Calculated properties

According to DD-PBE0 on HSE06 geometries, a nearest-neighbor Cu_i–Si_Hf pair in m-HfO2 (charge +2, spin 1/2, about C1 symmetry, nucleus: Cu with 5 O at 1.91 to 2.24 Å, 1 Si at 2.52 Å and 1 Hf at 2.74 Å, part of the defect and with the most spin) has a net spin within the atom's Voronoi cell of 0.661 electrons.